Crystal; Symmetry; Case; Theory; Result
AlNaSe2; I-42d; P(Se) center, 1 in every 16 substituted; r2SCAN meta-GGA; "net spin magnetization integrated over the cell 1 μ_B; largest atomic spin magnetic moment 0.454 μ_B"
BiSb3Se4Te2; Cm; -; r2SCAN+D3(BJ)-ATM; formation energy per atom -0.2 eV per atom
AlCo8NbTi2; Fmmm; -; r2SCAN meta-GGA; V/N 12 A^3/atom
BiLaO4; C2/c; (001)-oriented surface, 10.3 Å slab; HSE06 hybrid DFT; E_surf 1.0 J/m2
F3GeK; -; (100)-oriented slab, ~14 Å thick, indexed on the ordered crystal's axes; DFT (PBEsol); "cell parameter a 5.588 Å; unit-cell parameter b 7.235 Å; ⟨d_NN⟩ 2.016 Å; separation of the outermost nuclei along the surface normal 11.71 Å"
GeNbPt; P2_1/m; neutral V(Pt) center (next to 4 Ge), 36-atom supercell, elemental reference states; DFT (PBEsol); defect formation enthalpy ΔH_f 1.2 eV
ScCuSSe; C2/m; (110) surface, 10.7 Å film; HSE06 hybrid DFT; "⟨d_NN⟩ 2.356 Å; slab thickness between the outermost nuclei 10.02 Å; minimum distance between any two atoms 2.254 Å"
chalcopyrite CdGeAs2; I-42d; Ru substituting for Cd, 1 in 10; r2SCAN meta-GGA; "cell parameter a 5.942 Å; c-axis lattice parameter 11.35 Å; average distance from the dopant site to its 4 nearest neighbors 2.367 Å; per-atom volume change ΔV/V_0 -0.821 %"
TaRh6Pt5; Cmmm; (010) surface, 17.4 Å film; r2SCAN meta-GGA; electronic density of states near the Fermi level (within about 0.2 eV) 1.180 states/eV per atom
Li4O5SSn2; Cm; -; MACE-MPA-0+D3(BJ) (machine-learned potential); "Hill-averaged shear modulus G_H 24.72 GPa; VRH-averaged elastic modulus E 64.37 GPa; maximum zone-centre vibrational frequency of the computational cell 635.8 cm-1; mixing enthalpy with respect to Cmc21 Li2SnO3 and Cmc21 Li2SnS3 43.90 meV atom⁻¹; Voigt-Reuss-Hill Poisson ratio ν_VRH 0.302; longitudinal sound speed in the polycrystalline material 4.698 km/s"
Al6Ir5Rh; Cmmm; (010)-oriented surface, 19.0 Å slab; MS0; E_vac − E_F 5.1 eV
As3GaLa2Rh4; C222; Pt(Rh) center (site 2 of 3), 1 in every 12 substituted; WC; electronic density of states near the Fermi level (within about 0.4 eV) 0.674 states/eV per atom